{"compound": "cleavage of adsorbed SiH₃N(CH₃)₂ into adsorbed SiH₂N(CH₃)₂ and one H adatom on the Si-terminated (021) face of TiSi₂ in the C49 structure (lattice constants ordered a < c < b)", "method": "RPBE//rev-vdW-DF2", "remark": "not checked against measurements; the surface itself rearranges", "reaction energy (each species adsorbed separately) [eV]": -0.32}
{"compound": "Si₂H₆* → SiH₃SiH₂* + H* on the Sc/Si-terminated ScSi(010) surface (lattice constants c < a < b)", "method": "rev-vdW-DF2", "remark": "not checked against measurements", "reaction energy (each species adsorbed separately) [eV]": -0.35}